Computed values

According to r²SCAN+rVV10, the 121Sb Mössbauer spectrum of BiSb11 in Cm has a ⟨δ⟩ relative to InSb of -2.61 mm/s.
At the r²SCAN+rVV10 level, the Mössbauer signal from 121Sb nuclei in Ba8Sb4OF2 in I4/mmm shows a ⟨δ⟩ relative to InSb of 1.32 mm/s.
According to r2SCAN, the Mössbauer signal from 121Sb nuclei in Au5Sb3 in P4/mmm has a ⟨δ⟩ relative to InSb of -1.76 mm/s.
According to r2SCAN, the 121Sb Mössbauer spectrum of Li2Al2CrSbO8 in Cm has a ⟨δ⟩ relative to InSb of 7.70 mm/s.
At the r2SCAN level, the Mössbauer signal from 121Sb nuclei in AgLiSb2Se4 in P2/m shows a ⟨δ⟩ relative to InSb of -7.98 mm/s.
At the r2SCAN level, the Mössbauer signal from 121Sb nuclei in Ca3Cm2Sb3O14 in P-1 shows a ⟨δ⟩ relative to InSb of 8.24 mm/s.
At the r2SCAN level, the Mössbauer signal from 121Sb nuclei in Rh3MgLa2Sb4 in P-4m2 shows a ⟨δ⟩ relative to InSb of 1.63 mm/s.
At the r²SCAN+rVV10 level, the Mössbauer signal from 121Sb nuclei in CdCaNa2Sb2 in Pmc21 shows a ⟨δ⟩ relative to InSb of 1.05 mm/s.
According to r2SCAN, the Mössbauer signal from 121Sb nuclei in Sc3Sb2P in Fddd has a ⟨δ⟩ relative to InSb of 1.17 mm/s.
According to r²SCAN+rVV10, the Mössbauer signal from 121Sb nuclei in SnAg4Ba2Sb3 in P-4m2 has a ⟨δ⟩ relative to InSb of 0.49 mm/s.
According to r2SCAN, the Mössbauer signal from 121Sb nuclei in ZnNi4Ca2Sb3 in P-4m2 has a ⟨δ⟩ relative to InSb of 2.04 mm/s.
According to r²SCAN+rVV10, the Mössbauer signal from 121Sb nuclei in TbSb2 in Cmce has a ⟨δ⟩ relative to InSb of -0.40 mm/s.
According to r2SCAN, the 121Sb Mössbauer spectrum of Hf2TiPt4Sb4 in I-42m has a ⟨δ⟩ relative to InSb of 1.81 mm/s.
According to r2SCAN, the Mössbauer signal from 121Sb nuclei in CaSbO3 in R3 has a ⟨δ⟩ relative to InSb of -0.96 mm/s.
According to r2SCAN, the Mössbauer signal from 121Sb nuclei in Ti3Mn3Sb2O16 in P1 has a ⟨δ⟩ relative to InSb of 7.76 mm/s.
At the r2SCAN level, the Mössbauer signal from 121Sb nuclei in Ni5Sb2 in C2/m shows a ⟨δ⟩ relative to InSb of 2.80 mm/s.
According to r²SCAN+rVV10, the Mössbauer signal from 121Sb nuclei in Zn2Ba3Sb4 in C2/m has a ⟨δ⟩ relative to InSb of 0.01 mm/s.
At the r2SCAN level, the 121Sb Mössbauer spectrum of TbNiSb2 in P4/nmm shows a ⟨δ⟩ relative to InSb of 0.20 mm/s.
According to r2SCAN, the Mössbauer signal from 121Sb nuclei in PdRh4Ca2Sb3 in P-4m2 has a ⟨δ⟩ relative to InSb of 1.79 mm/s.
According to r²SCAN+rVV10, the Mössbauer signal from 121Sb nuclei in MgCa2Sb2 in P21/c has a ⟨δ⟩ relative to InSb of 1.46 mm/s.
At the r²SCAN+rVV10 level, the Mössbauer signal from 121Sb nuclei in Sr3Li4Sb4 in Immm shows a ⟨δ⟩ relative to InSb of 1.31 mm/s.
At the r²SCAN+rVV10 level, the Mössbauer signal from 121Sb nuclei in Sb2TeSe2 in Pnma shows a ⟨δ⟩ relative to InSb of -5.43 mm/s.
According to r2SCAN, the Mössbauer signal from 121Sb nuclei in NiHf3Sb7 in Pnma has a ⟨δ⟩ relative to InSb of -0.08 mm/s.
According to r2SCAN, the Mössbauer signal from 121Sb nuclei in CrSb3P6O24 in R3 has a ⟨δ⟩ relative to InSb of 10.06 mm/s.